Calculated properties

- EuB2O2F4 [#5]: r2SCAN meta-GGA heat of formation -3.15 eV per atom
- UO2F2 [#166]: r2SCAN+rVV10 G 26 GPa, Young's modulus of elasticity 65 GPa
- SrSn2As2 [#164]: r2SCAN meta-GGA density 5.27 g/cc, signed distance to the hull of all other phases (positive above) 38 meV/atom, cohesive energy of the solid 3.41 eV per atom
- PrNiGe [#62]: GGA-PBE bulk elastic modulus 76 GPa
- CaThB2N4 [#155]: r2SCAN+rVV10 magnetization M 0.00 μB per atom
- LiErTe2 [#166]: optB86b-vdW mean atomic volume 27.6 Å3/atom
- Sc2Zr3Si3C [#193]: r2SCAN meta-GGA magnetization M 0.00 μB per atom
- ZnCrS2 [#6]: r2SCAN meta-GGA mean atomic volume 20.0 Å3/atom
- RaBa2ScS4Cl [#140]: r2SCAN meta-GGA density 4.51 g/cc, cohesive energy of the solid 4.96 eV per atom
- BaLaCuO4 [I4mm], no spin: r2SCAN meta-GGA mean atomic volume 14.0 Å3/atom
- NaCd2 [#227]: DFT-LDA heat of formation -0.11 eV per atom; vs measured: NaCd2 (γ): formation enthalpy = -0.121 eV/atom
- CaLuAlO4 [#12]: TASK computed Eg,dir^TASK − Eg,fund^TASK 0.73 eV